Calculated properties

CsRbNa2Cd2O4 (C2), +1.2% biaxial strain in the (001) plane; DFT-r2SCAN; longest Cd bond length in the first coordination shell: 2.255 angstrom; out-of-plane strain normal to (001): -1.131 %
Cd3CaO4 (Cmmm, no. 65), -0.5% biaxial strain in the (001) plane; DFT-HSE06; longest Cd bond length in the first coordination shell: 2.377 angstrom; out-of-plane strain normal to (001): 0.465 %
CdZrSi2O7 (C2, no. 5), -1.5% uniaxial strain along [100]; DFT-HSE06; longest Cd bond length in the first coordination shell: 2.269 angstrom; average transverse strain: 0.485 %
C28H32CdO9 (C2, no. 5), at 3 GPa; r²SCAN+D3(BJ) (remark: doubtful); longest Cd bond length in the first coordination shell: 2.742 angstrom
SnCdSSe (P2/m, no. 10), -1.6% biaxial strain in the (001) plane; DFT-r2SCAN; longest Cd bond length in the first coordination shell: 2.842 angstrom; out-of-plane strain normal to (001): 1.626 %
AgCd2AlSe4 (Cm), -1.5% uniaxial strain along [100]; DFT-HSE06; longest Cd bond length in the first coordination shell: 2.761 angstrom; average transverse strain: 0.492 %
Cd4MgHgSe4Te2 (Pmm2), at 3 GPa; DFT-HSE06; longest Cd bond length in the first coordination shell: 2.761 angstrom; relative change in volume ΔV/V_0: -5.582 %
Pb3CdSeTe3 (Cm, no. 8), +1% biaxial strain in the (001) plane; DFT-r2SCAN; longest Cd bond length in the first coordination shell: 3.755 angstrom; out-of-plane strain normal to (001): -0.938 %
CdClI (P21/m), +2.4% uniaxial strain along [001]; HSE06+D3; longest Cd bond length in the first coordination shell: 2.979 angstrom; average transverse strain: -0.796 %